PBEsol+DMFT predicts that La₄NiPt₃Sn₂ [Cm] has a maximum PM-phase persistent d-shell moment of 0.078 Bohr magnetons, a largest instantaneous d-shell moment m_inst of 1.002 Bohr magnetons and a quasiparticle mass enhancement factor m*/m_b of 1.065.

MACE-MPA-0 (machine-learned potential) gives PtNi₁₂Sb₃ [P4/mmm] a second-order elastic constant C44 of 83.30 GPa and a Poisson's ratio from the Hill-averaged bulk and shear moduli of 0.321.

r2SCAN meta-GGA predicts that NbMo₃ (110) [Fm3̄m] (11.2 Å film) has a work function φ of 4.48 eV.

HSEsol predicts that Sc₅CO₅ (100) [C2/m] (9.4 Å film) has a work function φ of 2.01 eV.

HSE06 hybrid DFT gives ZrMnGe₂ (101) [P4/nmm] (10.4 Å film) (remark: doubtful: it includes the strain energy of another functional's geometry) a surface energy of 1.39 J/m².

HSE06 hybrid DFT predicts that Pd₂Al (001) [I4/mmm] (14.8 Å film) has a calculated bandgap energy of 0.00 eV.

r2SCAN meta-GGA gives a neutral Rh-on-Co antisite (next to 4 Al, 4 Co, 2 Ni and 2 Rh) in RhCo₆Ni₂Al₃ [Fmmm] (36-atom cell) (remark: doubtful: the cells may differ in a second way, such as a distortion that only some of them made, so their differences needn't come from the stated change) a DOS within ~0.4 eV of E_F of 0.703 states/eV per atom and a spin polarization near the Fermi level of -51.79 %.

BEEF-vdW gives GaAl₅GeBN₈ [P1] (close pair) a calculated maximum gap around the Fermi energy of 1.633 eV and a calculated energy separation between the highest filled and lowest empty states of 0.759 eV.

r2SCAN+D3(BJ)-ATM predicts that a neutral Cu-on-Ti antisite in Ti₂Cu₃Al₃ [Pmmm] (32-atom cell, from the pure elements) has an energy of formation of 1.02 eV.

TASK predicts that a 2D sheet of Th₂S₂SeH₂ [R3̄m] (3 layers) has an ionization energy of 7.60 eV.

r2SCAN+SOC gives a neutral N interstitial in Zr4TiN5 [I4/m] (30-atom cell, from the pure elements) (remark: doubtful: it includes the strain energy of another functional's geometry) an energy of formation of 2.45 eV.

HSE06 hybrid DFT gives the (110) surface of Ba2As [Fm-3m] (8.2 Å film) a calculated bandgap energy of 0.00 eV.

DFT-LDA predicts that CdHg₂STe₂ [Cmc2₁] (remark: doubtful: it includes the strain energy of another functional's geometry) has a formation enthalpy of -0.27 eV atom⁻¹.

DFT (PBEsol) predicts that substitutional Nb on the Cu site in stannite CZTS (1 in 10) (remark: doubtful: the moment doesn't fit the electron count, so bands are partly filled on this k-mesh) has a net magnetic moment of the simulation cell (spin only) of 0.819 Bohr magnetons and a maximum site-projected spin moment of 0.300 Bohr magnetons.

PBEsol+D3 gives BaMgO₂ (100) [P4/nmm] (7.8 Å film) a conduction band minimum below the vacuum level of 1.36 eV.

DFT (PBEsol) predicts that ordered Zr₀.₅Ti₀.₅O₂ (100) [P4̄2₁m] (11.8 Å film) has an average nearest-neighbour interatomic distance of 1.912 angstrom, a slab thickness between the outermost nuclei of 11.49 angstrom and a shortest interatomic distance d_min of 1.814 angstrom.